With r²SCAN, we obtain for a single added Mg atom in borophosphosilicate glass of composition B:P:Si = 3:2:14 (defect charge +2, energetically preferred site of each cell, arithmetic mean over cells) (remark: the glass is a bond-switching model) a Bader charge of Mg of 1.79 e and a net spin moment of 0.0 μB.
With r²SCAN, we obtain for Mg at an Hf site in a-Hf41Si11N48 (unweighted average over sites) (remark: a learned potential made the glass) a Bader charge of Mg of 1.70 e, a Bader volume of Mg of 5.4 Å³, a magnetic moment of Mg of 0 μB and a distance from Mg to its nearest atom of 2.10 Å.